Calculated properties

zinc-blende GaP (F-43m), Mo on Ga's site, in its lowest form at each charge / hybrid DFT (HSE06) (remark: not checked against measurements) / change in charged-state formation energy at EF = VBM, q = +1, hydrostatic ΔV/V = -1.5%: 35 meV / change in charged-state formation energy at EF = VBM, q = +1, hydrostatic ΔV/V = +1.5%: -33 meV / E_f(ε) − E_f(0) for charge state q = +1 with EF at the VBM, biaxial strain ε = -2% in the (001) plane, most favorable orientation: 123 meV / E_f(ε) − E_f(0) for charge state q = +1 with EF at the VBM, biaxial strain ε = +2% in the (001) plane, most favorable orientation: 79 meV / strain-induced shift in formation energy for the lowest-energy defect orientation, uniaxial stress along [110], -1% strain, q = +1, EF = E_VBM: 71 meV / strain-induced shift in formation energy for the lowest-energy defect orientation, uniaxial stress along [110], +1% strain, q = +1, EF = E_VBM: 20 meV
amorphous In-Ga-Zn oxide (In:Ga:Zn = 1:1:2), H atom (neighbours Zn at 1.58 Å (which has 3 O), Ga at 1.72 Å (4 O); nearest O at 2.54 and 2.57 Å) at an O vacancy holding one H (charge -1; as H on metal; the missing O was bonded to 1 In, 1 Ga and 2 Zn; nearest metals In at 1.7 Å, Zn at 2.1 Å, Zn at 2.2 Å, Ga at 2.6 Å and Ga at 3.5 Å) / HSE06 on r2SCAN geometries (remark: such values missed their lab check, which had only other elements; a learned potential made the glass; metals trap two of the electrons, and in HSE06 such forms are almost never as stable as charge +1) / C_Q(²H): 0.101 MHz / asymmetry ηQ of the quadrupole coupling tensor: 0.15
low quartz (SiO2), Hf_Si-Hf_Si pair, charge +1, spin 1/2, about C1 symmetry, nucleus: Si with 4 O at 1.60 to 1.61 Å, 3.29 Å from the atom with the most spin / hybrid DFT (HSE06) (remark: the isotropic part lacks core polarization) / ²⁹Si isotropic hyperfine coupling constant: 1.83 MHz / anisotropic ²⁹Si hyperfine constant b (A∥ = a + 2b): -0.42 MHz
gaseous MnCp(NCMe), name: (acetonitrile)(cyclopentadienyl)manganese / ωB97M-V//ωB97X-D3(BJ) (remark: not checked against measurements) / adiabatic ionisation potential (AIP) for forming the rearranged cation: 5.27 eV
polar orthorhombic (Pca21) HfO2 with Gd on 6.25% of the cation sites and compensating vacancies on 1.56% of the O sites, biaxially strained (+3%) (111) film, single Hf30Gd2O63 SQS, coherent polarization reversal through the tetragonal structure / DFT-PBEsol (remark: the same calculation in r2SCAN+rVV10 missed its lab check; the tetragonal structure is no minimum here, so the path may pass by others; real films switch at far lower fields) / intrinsic coercive field from max. dE/dP along the path, forward switching: 17.9 MV/cm / homogeneous-switching coercive field from the path's steepest slope, backward: 3.7 MV/cm
ScAl3 (Pm-3m), L1_2, strain applied along the (110) plane normal, no lateral relaxation / DFT (r2SCAN) / ΔV/V0 at 1.2% tensile strain: 1.2 % / ΔV/V0 at 3% tensile strain: 3.0 % / ΔV/V0 at 6% tensile strain: 6.0 % / ΔV/V0 at 9% tensile strain: 9.0 % / ΔV/V0 at 12% tensile strain: 12.0 % / ΔV/V0 at 15% tensile strain: 15.0 %
amorphous oxide of Ga and Zn in the atomic ratio 2:1, O atom (bonded to 2 Ga and 1 Zn; 3.33 Å from the defect) at an O vacancy (charge 0; the missing O was bonded to 2 Ga and 1 Zn; nearest metals Ga at 1.6 Å, Zn at 1.8 Å, Ga at 2.3 Å, Ga at 2.5 Å and Zn at 3.4 Å) / HSE06 on r2SCAN geometries (remark: such values missed their lab check; a learned potential made the glass) / ¹⁷O QCC (C_Q): 5.50 MHz
γ-InSe (R3m) with Cl on 2% of the Se sites (3.4×10²⁰ cm⁻³), bulk layered crystal, periodic array of neutral dopants, site beside 3 In (in its layer's upper half, along z), at the undoped r2SCAN+rVV10 lattice / r2SCAN on r2SCAN+rVV10 geometries (remark: not checked against measurements) / (EF − E_CBM)_SOC − (EF − E_CBM)_noSOC for the rigid-band pristine host with the same number of electrons: -0.003 eV